Task: estimate the HSE12 result for a (110)-oriented Ru$_{2}$Ti$_{3}$ surface [P4/mmm, No. 123] (4.3 Å thick) (remark: doubtful: it includes the strain energy of another functional's geometry).
Answer: E$_{surf}$ 2.56 J m⁻²